ωB97M-V//ωB97X-D3(BJ) gives the gas-phase dissociative electron attachment e⁻ + CoCl(CO)2 → Co(CO)2 + Cl⁻ (remark: not checked against measurements; the double hybrid and the other functionals disagree) a thermochemical threshold energy at 0 K of 0.37 eV.
RPBE ΔSCF on r2SCAN+rVV10 geometries predicts that an N atom (in C6H18N3Sn; bonded to 2 C and Sn; N-C 1.45 Å, N-Sn 2.06 Å) of reacted Sn(NMe2)4 (split into C6H18N3Sn (on Ru) and C2H6N (on Ru)) on (2×2)-O/Ru(0001) (0.25 ML, hcp hollow) (at a coverage of 0.99/nm²) (remark: its lab check passed, but had no case like this; other products may be lower) has a core-level N 1s binding energy (from the Fermi level, calibrated to one measured line) of 397.63 eV.
DFT-PBEsol gives Hf-substituted perovskite SrTiO<sub>3</sub> (5 Hf on Ti sites per 8 formula units) (single quasirandom supercell, lattice fixed at its zero-stress parameters, P1 symmetry, a ≤ b ≤ c in pseudocubic notation, single-domain state at 0 K) (remark: the same calculation in r2SCAN+rVV10 missed its lab check; the cell is polar, so this may be a frozen ferroelectric's response; omits the quantum motion that keeps real SrTiO3 non-polar) a mean static permittivity of 48.4, a static permittivity along a of 43.7, a static permittivity along b of 55.8 and a static permittivity along c of 45.8.
scalar-relativistic Hartree-Fock gives a neutral Cl atom interacting with a neutral Os atom in vacuum (lowest potential curve found, separated-atom asymptote set to zero) (remark: not checked against measurements) an interaction energy (0.7 Å apart) of 579.9 eV, an interaction energy (0.8 Å apart) of 353.3 eV and an interaction energy (0.9 Å apart) of 217.2 eV.
transition-state theory on r2SCAN+rVV10 gives the reaction [C11H19O2]* + Ru(tmm)(CO)3 → [C11H19O2]Ru(tmm)(CO)2* + CO (Ru(tmm)(CO)3 = tricarbonyl(trimethylenemethane)ruthenium) at a full inhibitor layer of 2,2,6,6-tetramethyl-3,5-heptanedione (enol) (bound by Hthd + NH2* → C11H19O2* + NH3; 1.7 per nm²) on a-Si<sub>3</sub>N<sub>4</sub> with 4.3 NH<sub>2</sub>/nm² and 4.3 NH/nm² (1.16 nm² slab cell, gas phase at 10 Pa) (remark: not checked against measurements; an unconfirmed saddle; its edge-sharing tetrahedra may be unusually reactive; one patch of a glass that a learned potential made; the slab has a lower form; with estimated vibrations) a Arrhenius activation energy of the reaction from the adsorbed state (250 °C) of 2.56 eV, a log10 of the prefactor of the reaction from the adsorbed state in s⁻¹ (250 °C) of 13.5, a log10 of the rate constant of the reaction from the adsorbed state in s⁻¹ (250 °C) of -11.2, a log10 of the reverse rate constant in s⁻¹ (250 °C) of 8.2 and a log10 of the reaction probability per collision (250 °C) of -24.8.
r2SCAN on r2SCAN+rVV10 geometries gives the reaction Si-C + H2 → Si-H + H-C of one molecule with one Si-C bond in amorphous silicon oxycarbide with 9% C and no H (modelled as Si42C10O64) (at one 1.98 Å bond picked for a low transition state and for a low product, with the attacked Si bonded to 3 O and 1 C, and the leaving C to 4 Si at angles of 108°, 108° and 120° to the bond) (remark: the same calculation in r2SCAN+rVV10 missed its lab check on reaction energies; the glass is a bond-switching model) a reaction energy (from the free gas and the empty glass, negative if favourable) of -1.23 eV.
hybrid DFT (HSE06) gives Ca-site Zr in alpha-calcium difluoride a distance from the Zr atom to its nearest neighbour, F (charge +2) of 2.13 Å and a displacement of the Zr atom from the lattice site (charge +2) of 0.00 Å.
DD-r2SCAN gives Au on Hf's site in monoclinic HfO2 (P21/c) (net spin 0 μB at charge -3 and 1 μB at charge -4) (remark: it has rearranged away from the named sites; one charge is never the lowest (negative U); such barriers missed their lab check, and real ones can be far lower) a classical capture barrier from the configuration-coordinate curves (electron capture at charge -3) of 0.19 eV.
r2SCAN-D4/SMD//B3LYP-D4 predicts that the aqueous cleavage of the Si-Ge bond of SiHF2-GeH3 (a cluster model of SiGe) by HF2⁻ (3 further explicit waters, etchant at 1 mol/L, associative path) (remark: this method missed its lab check; the change with temperature is unreliable; ωB97M-V's barriers for Ge and SiGe are far above those from measured etch rates) has a log10 of the Eyring rate per bond in s⁻¹ (80 °C, 1 mol/L of etchant) of 7.5.
DFT (r2SCAN) gives a defect pair of O-site S and a native O interstitial in alpha-quartz silicon(IV) oxide (P3<sub>2</sub>21) (charge 0, atom: S with 1 O at 1.69 Å and 1 Si at 2.07 Å, part of the defect) a Bader charge of S (ground state) of -0.18 e.
TASK on r2SCAN geometries gives P-doped Si<sub>3</sub>Ge (P-4m2) with 12.5% of the Ge sites substituted (1.5×10²¹ cm⁻³) (atomically ordered alloy, neutral dopants on a regular lattice, r2SCAN cell of the dopant-free crystal, SOC off) (remark: not checked against measurements) a shift of the valence band edge on doping (aligned at the host's cores) of -0.127 eV, a spectral weight kept by the valence band edge of 96 %, a share of the valence band edge on P of 2.5 %, a shift of the conduction band edge on doping (aligned at the host's cores) of -0.174 eV, a spectral weight kept by the conduction band edge of 97 % and a share of the conduction band edge on P of 7.8 %.
TASK gives a single oxygen vacancy with an added NH unit near the amorphous SiO<sub>2</sub>/amorphous InGaZnO<sub>4</sub> heterointerface (depth in a-InGaZnO<sub>4</sub> = 1.2 Å, relative to interface 2) (remark: one site in one model; shallow levels aren't counted) a stable charge across the gap of amorphous InGaZnO4 of 0.00 e.
r2SCAN+rVV10 gives a single Ru adatom on Mo(110) with Ru in a quarter of its top layer (remark: the added element's arrangement is assumed) a distance to the nearest Mo atom (at the easiest hop's saddle) of 2.26 Å, a height above the clean surface's outermost atom (at the easiest hop's saddle) of 1.76 Å, a Bader charge (at the easiest hop's saddle) of -0.47 e and a magnitude of its Hirshfeld spin moment (at the easiest hop's saddle) of 0.49 μB.
r2SCAN+rVV10//rev-vdW-DF2 gives CH<sub>3</sub>CH(CH<sub>2</sub>)NCHCNC(CH<sub>2</sub>)CH<sub>3</sub>(ads) → CH<sub>3</sub>CH(CH<sub>2</sub>)NCHCNC(CH<sub>2</sub>)CH<sub>2</sub>(ads) + H(ads) on Ni-terminated δ-Ni<sub>2</sub>Si(100) (axes b < a < c) (remark: not checked against measurements) a reaction energy (each species adsorbed separately) of 0.30 eV.
transition-state theory on optB88-vdW//r2SCAN+rVV10 predicts that MoCl5 adsorbed on a full inhibitor layer of ethanethiol (bound by EtSH → C2H5S* + ½ H2; 6.1 per nm²), less one molecule per cell, on bare W(110) (1.48 nm² cell, gas at 10 Pa) (remark: not checked against measurements; the inhibitors move aside, over an unknown barrier; with estimated vibrations) has a log10 of the equilibrium fractional coverage by the intact molecule, ignoring reactions (400 °C) of 0.0.
HSE06 ΔSCF on r2SCAN+rVV10 geometries gives a Cl atom (in Cl3Hf; bonded to Hf; one of 3 alike) of the adsorbed product of the step HfCl4 → HfCl3* + Cl* on clean GaAs(110) (at a coverage of 0.74/nm²) (remark: not checked against measurements; the product may have lower forms) a core-level Cl 2p3/2 binding-energy shift (relative to Cl bonded to Hf in gaseous HfCl4) of -1.36 eV.